According to vdW-DF3-opt1, RhB (space group P63/mmc) has a density of states within about 0.2 eV of the Fermi level of 0.133 states/eV per atom. At the DFT (PBEsol) level, epsilon-Au3In ((001) plane strained biaxially by +1.5%) shows a density of states within about 0.2 eV of the Fermi level of 0.327 states/eV per atom and a mean in-plane stress, positive in tension of 1.700 GPa.